r²SCAN gives Bi2GaO4F [#12] a mean distance from the Ga site to its 6 nearest neighbours of 2.070 Å.

HSE06 predicts that Mg2Cd2SSe3 [#156] (biaxially strained by +1% in the (11-20) plane) has a theoretical smallest direct gap of 2.185 eV.

B3PW91 gives InAlPSb [Pmm2] (at 2 GPa) a theoretical smallest direct gap of 1.346 eV.

r2SCAN+D3(BJ) predicts that Nb2SeS3 [#8] (remark: doubtful: the cell and its end members may not have kept one structure) has an energy of mixing from NbSe2 and NbS2 in the R3m structure of -5.108 meV/atom.

HSE06 predicts that HfZr2MoN4 [#47] has a theoretical band gap of 0.00 eV.

WC gives MgSc3Ru2 [#123] a volume of 18.5 Å³/atom.

optPBE-vdW gives KLiTe [#187] a mean electron mass of 0.27 m_e.

r²SCAN gives ScClI2 [#8] a theoretical band gap of 2.68 eV.

PBEsol predicts that SrMgSe4 [#23] has a mean electron mass of 0.32 m_e.

HSE06 predicts that Fr2Rb2CuAg3Te4 [#8] has an energy of formation of -0.74 eV/atom.

MS0 gives rhombohedral KNbO3 (biaxially strained by +1.6% in the (11-20) plane) an energy relative to the unstrained cell of 3.988 meV/atom and a mean in-plane stress, positive in tension of 3.248 GPa.

LDA predicts that In2Al2S2TeSe [#6] has a hole mass (harmonic mean over directions) of 0.380 m_e.

r2SCAN+D3(BJ) predicts that Zr3Te5Se [#146] has a density of states within about 0.2 eV of the Fermi level of 0.172 states/eV per atom.

PBEsol predicts that Ti3NbC2N2 [#99] (keeping the Ti3VC2N2 lattice) (remark: doubtful) has a resistivity from phonons at 300 K (in the basal plane) of 14.05 μΩ cm, a resistivity from phonons at 300 K (along c) of 21.51 μΩ cm and an electron-phonon coupling constant λ of 0.608.

revM11 gives Na2BaSnBr6 [#146] a theoretical smallest direct gap of 8.630 eV.

r²SCAN predicts that B4P2AsSb [#156] (remark: without LO-TO splitting) has a top optical phonon of 765 cm-1.

N12 predicts that K2Be2PAs [P-6m2] has a lowest optical phonon at the zone centre (negative if imaginary) of 72.72 cm⁻¹.

PET-OMAD-S (machine-learned potential) gives HfZr3C [#221] (remark: without LO-TO splitting) a top optical phonon of 540 cm-1.

r²SCAN gives BeZnS2 [#31] an energy of formation of -1.10 eV/atom.

PBEsol gives Sn3Si4 [R-3m] an elastic constant C33 of 133.4 GPa, an elastic constant C44 of 35.43 GPa, a Poisson's ratio (Hill average) of 0.247, a Vickers hardness (empirical estimate) of 5.901 GPa, a longitudinal speed of sound in a polycrystal of 5.211 km/s and a transverse speed of sound in a polycrystal of 3.018 km/s.

PBEsol predicts that Ti3GaB [#221] has a shear modulus (Hill average) of 101.6 GPa, a Young's modulus (Hill average) of 244.9 GPa, an elastic constant C11 of 333.0 GPa, an elastic constant C12 of 40.97 GPa, an elastic constant C44 of 79.46 GPa and a Poisson's ratio (Hill average) of 0.205.

PBEsol gives BaAs2P [#12] an energy of formation of -0.65 eV/atom.

LAK predicts that MnS [#119] has a largest spin moment on one atom of 4.348 μB. As measured, MnS (α, Fm-3m) has an ordered moment of 5 μB (for Mn, 4.2 K).

PBEsol gives Lu3GaC [#221] a density of 10.01 g/cm³, a mean distance to the nearest neighbour of 2.518 Å, a lattice constant a of 4.651 Å and a mean distance from the Lu site to its 2 nearest neighbours of 2.325 Å.